## polar orthorhombic (Pca21) HfO2 with Nd on 6.25% of the cation sites and compensating vacancies on 1.56% of the O sites, stress-free, one quasi-random Hf30Nd2O63 cell, uniform polarization reversal with the polar and spacer layers swapping roles
DFT-r2SCAN results
remark: the same calculation in r2SCAN+rVV10 missed its lab check; another path to the same state is lower; real films switch at far lower fields
E_c,int from the path's maximum slope, forward direction: 12.4 MV/cm
intrinsic coercive field from the maximum slope of the switching path, backward: 9.7 MV/cm